Calculations on TiOI (space group Pmmn) (bands: r2scan, kelvin: 600) with r2SCAN+DMFT on the frontier bands at 600 K, paramagnetic yield a paramagnetic bandgap Eg from DMFT in the frontier-band subspace of 1.5 eV, a lasting local magnetic moment from dynamical mean-field theory for the frontier bands of 1 μB and a single-axis instantaneous local moment (frontier-band DMFT) of 1 μB.

With PBEsol+DMFT on the frontier bands at 600 K, paramagnetic, we obtain for VI2Br (space group Cmcm) (kelvin: 600) a paramagnetic bandgap Eg from DMFT in the frontier-band subspace of 0.00 eV, a lasting local magnetic moment from dynamical mean-field theory for the frontier bands of 1.9 μB and a single-axis instantaneous local moment (frontier-band DMFT) of 1.97 μB.